r2SCAN gives Ba2Zn5In (Cmcm, No. 63) a L* of 79, a CIELAB a* of 3, a colour coordinate b* of 8 and a CIELAB chroma of 8.
r2SCAN predicts that MgNiZn2 (I4/mmm) has a L* of 82, a CIELAB a* of -2, a colour coordinate b* of -2 and a CIELAB chroma of 2.
r2SCAN gives spinel Yb2MnS4 a L* of 42, a CIELAB a* of 5, a colour coordinate b* of -13 and a CIELAB chroma of 14.
r2SCAN predicts that ordered Ta0.5Nb1.5Se (C2/m, No. 12) has a L* of 77, a CIELAB a* of 1, a colour coordinate b* of 2 and a CIELAB chroma of 3.
r2SCAN predicts that Mg3AgAu12 (P4/mmm, No. 123) has a L* of 85, a CIELAB a* of 8, a colour coordinate b* of 14 and a CIELAB chroma of 16.
r2SCAN predicts that Hf3ZrCN3 (Pm-3m, No. 221) has a L* of 92, a CIELAB a* of -12, a colour coordinate b* of 42 and a CIELAB chroma of 44.
r2SCAN gives ScRu6Al5 (Immm, No. 71) a L* of 65, a CIELAB a* of 13, a colour coordinate b* of -4 and a CIELAB chroma of 13.
r2SCAN gives Zr3AuS (Cmcm, No. 63) a L* of 78, a CIELAB a* of 1, a colour coordinate b* of 4 and a CIELAB chroma of 4.
r2SCAN predicts that Sc3Sb2Se (Immm, No. 71) has a L* of 69, a CIELAB a* of 0.00, a colour coordinate b* of -1 and a CIELAB chroma of 1.
r2SCAN gives Pa7Tl (Fm-3m, No. 225) a L* of 87, a CIELAB a* of -2, a colour coordinate b* of 3 and a CIELAB chroma of 4.
r2SCAN predicts that NiIr3 (I4/mmm) has a L* of 89, a CIELAB a* of 1, a colour coordinate b* of 0.00 and a CIELAB chroma of 1.
r2SCAN gives Rh5IrPt4 (P4/mmm) a L* of 91, a CIELAB a* of 0.00, a colour coordinate b* of 3 and a CIELAB chroma of 3.
r2SCAN gives ordered Zr0.5Ti0.5Rh (Cmcm, No. 63) a L* of 75, a CIELAB a* of 5, a colour coordinate b* of -1 and a CIELAB chroma of 5.
r2SCAN+rVV10 gives La3Y2Se6 (R-3m, No. 166) a L* of 49, a CIELAB a* of -5, a colour coordinate b* of -3 and a CIELAB chroma of 6.
r2SCAN predicts that SrSiH (R-3m, No. 166) has a L* of 63, a CIELAB a* of -3, a colour coordinate b* of 1 and a CIELAB chroma of 3.
r2SCAN gives Ta3Mo2Fe (P4/mmm, No. 123) a L* of 79, a CIELAB a* of -1, a colour coordinate b* of 2 and a CIELAB chroma of 3.
r2SCAN gives Y2CoCuGe4 (Amm2, No. 38) a L* of 76, a CIELAB a* of 3, a colour coordinate b* of -1 and a CIELAB chroma of 3.
r2SCAN gives Y3Cu7Al2 (R-3m, No. 166) a L* of 82, a CIELAB a* of -1, a colour coordinate b* of 18 and a CIELAB chroma of 18.
r2SCAN predicts that LaSc2Ga6 (P6/mmm, No. 191) has a L* of 76, a CIELAB a* of 1, a colour coordinate b* of 4 and a CIELAB chroma of 4.
r2SCAN predicts that Zr4CoGa12 (Im-3m, No. 229) has a L* of 78, a CIELAB a* of 1, a colour coordinate b* of 0.00 and a CIELAB chroma of 1.
r2SCAN predicts that BaCa10Mg2 (Fmmm) has a L* of 88, a CIELAB a* of 2, a colour coordinate b* of 6 and a CIELAB chroma of 6.
r2SCAN gives Ta2Pt9Cu (P4/mmm, No. 123) a L* of 82, a CIELAB a* of -3, a colour coordinate b* of 2 and a CIELAB chroma of 4.
r2SCAN gives Rh2NbIn (I4/mmm, No. 139) a L* of 78, a CIELAB a* of 0.00, a colour coordinate b* of -2 and a CIELAB chroma of 2.
r2SCAN predicts that ScMgZn2 (P63/mmc) has a L* of 77, a CIELAB a* of -3, a colour coordinate b* of 6 and a CIELAB chroma of 7.